{"formula": "InGaZnO4 quenched into the amorphous state at 270 K ps⁻¹", "case": "O atom (bonded to 1 In, 2 Ga and 1 Zn; 3.43 Å from the defect) at interstitial H (charge +1; as a hydroxyl; nearest metals Ga at 2.3 Å, In at 2.5 Å, Ga at 2.5 Å, Zn at 2.6 Å and Ga at 2.7 Å)", "xc": "r²SCAN", "remark": "not checked against measurements; a learned potential made the glass; without the cell's charged background, about 0.2 eV higher per unit of positive charge; with the core hole its sign may differ", "ΔE_B(O 1s, initial state) with respect to the pristine-film O average [eV]": -0.06, "initial-state O 1s core-level binding energy shift relative to the same atom in the defect-free structure [eV]": 0.29}